Computed values

isolated Rh adatom at an Bi-alloyed B-type step edge on Rh(111) (Bi in alternate edge sites) / RPBE (remark: the same calculation in r2SCAN+rVV10 missed its lab check on barriers; the added element's arrangement is assumed) / E_a for hopping on the upper terrace 0.167 eV
Mo self-adatom at a close-packed step on Mo(110), Zn impurities filling alternate edge positions / RPBE (remark: the same calculation in r2SCAN+rVV10 missed its lab check on barriers; the adatom is metastable, as it's lower once it enters or rearranges the surface; the added element's arrangement is assumed) / E_a for hopping on the upper terrace 0.572 eV / diffusion barrier for hopping along the lower step edge 0.700 eV / interlayer hopping barrier E_a, upper step edge → lower terrace 2.019 eV / additional step-edge barrier for hopping down, taken as descent saddle energy minus terrace saddle energy 1.899 eV / interlayer diffusion barrier by the exchange (push-out) mechanism, from the upper step edge 0.561 eV / additional step-edge barrier for exchange descent, taken as descent saddle energy minus terrace saddle energy 0.440 eV
single Cu adatom at a B-type step on Cu(111) / r2SCAN+rVV10 (remark: this method missed its lab check on barriers) / E_a for hopping on the upper terrace 0.055 eV / diffusion barrier for hopping along the lower step edge 0.347 eV / interlayer hopping barrier E_a, upper step edge → lower terrace 0.550 eV / additional step-edge barrier for hopping down, taken as descent saddle energy minus terrace saddle energy 0.499 eV / interlayer diffusion barrier by the exchange (push-out) mechanism, from the upper step edge 0.215 eV / additional step-edge barrier for exchange descent, taken as descent saddle energy minus terrace saddle energy 0.165 eV
isolated Rh adatom at the A-type step (square microfacet) of Ru(0001) / RPBE (remark: the same calculation in r2SCAN+rVV10 missed its lab check on barriers) / E_a for hopping on the upper terrace 0.467 eV / diffusion barrier for hopping along the lower step edge 0.830 eV / interlayer hopping barrier E_a, upper step edge → lower terrace 0.764 eV / additional step-edge barrier for hopping down, taken as descent saddle energy minus terrace saddle energy 0.327 eV / interlayer diffusion barrier by the exchange (push-out) mechanism, from the upper step edge 0.693 eV / additional step-edge barrier for exchange descent, taken as descent saddle energy minus terrace saddle energy 0.256 eV